Calculated properties

| crystal | symmetry | case | method | result |
|---|---|---|---|---|
| monoclinic Pb2Si3Ge5 | Cm | - | DFT (PBE) | density of states within about 0.4 eV of the Fermi level 0.134 states/eV per atom |
| tetragonal Sn2SiGe5 | P-42m | - | DFT (r2SCAN) | density of states within about 0.4 eV of the Fermi level 0.036 states/eV per atom; energy of mixing from Si3Ge5 and Sn3Ge5 in the P-43m structure 26.74 meV/atom |
| trigonal HfSTe | P3m1 | Sb(Te), substitution level 1/9 | optB88-vdW | density of states within about 0.4 eV of the Fermi level 0.248 states/eV per atom |
| monoclinic Ta2WPtSi2Ge2 | Pm | - | DFT (r2SCAN) | density of states within about 0.4 eV of the Fermi level 0.565 states/eV per atom |